Computed values

alpha-aluminum(III) oxide in No. 167, gallium on the aluminum site, charge -1, spin 1/2, about C3 symmetry, nucleus: Al with 6 O at 1.81 to 1.99 Å, 3.67 Å from the atom with the most spin, mean of 3 alike; DD-PBE0 on HSE06 geometries (remark: this charge is never the stable one; the isotropic part lacks core polarization); isotropic ²⁷Al hyperfine coupling a 7.86 MHz; axial ²⁷Al hyperfine coupling b (A∥ = a + 2b) 0.40 MHz
2H-aluminium nitride, aluminum vacancy next to oxygen on the nitrogen site, charge +1, spin 3/2, about Cs symmetry, nucleus: Al with 4 N at 1.88 to 1.90 Å, 1.9 Å from the atom with the most spin, mean of 2 alike; DD-PBE0 on HSE06 geometries (remark: a state with opposed spins is lower; the ground state is unsure; the isotropic part lacks core polarization); isotropic ²⁷Al hyperfine coupling a -8.72 MHz; axial ²⁷Al hyperfine coupling b (A∥ = a + 2b) 0.44 MHz